First-principles data

Task: estimate the HISS result for Au1 Bi2 Mg6(101̄0) [P6̄2m, no. 189] (19.8 Å film) (remark: doubtful: it includes the strain energy of another functional's geometry).
Answer: surface energy σ 0.47 J m⁻²

Task: estimate the HSE06 result for In7 O12 Pb1 [P1̄, no. 2] (far pair).
Answer: calculated largest energy gap near the Fermi level 1.296 eV and calculated energy separation between the highest filled and lowest empty states 1.296 eV

Q: What does HSE06 give for the (11-20) surface of Sc2InSe [R-3m] (7.3 Å film)?
A: The electronic density of states near the Fermi level (within about 0.2 eV) is 0.651 states/eV per atom.

Q: What does PBEsol give for Fe2RuSn3 [Imma]?
A: The electronic density of states near the Fermi level (within about 0.4 eV) is 0.756 states/eV per atom, the spin polarization around the Fermi energy is -58.04 %, the maximum zone-centre vibrational frequency of the computational cell is 259.4 cm⁻¹, the maximum site-projected spin moment is 2.194 μB and the mixing enthalpy with respect to P6/mmm FeSn and P6/mmm RuSn is -47.28 meV atom⁻¹.